DFT results

tetragonal AgGaS2, +2% (001) biaxial strain | HSE06@PBE | theoretical direct gap Eg,dir 2.122 eV [experimental value: unstrained AgGaS2 (chalcopyrite, I-42d): band gap 2.7 eV (298 K)]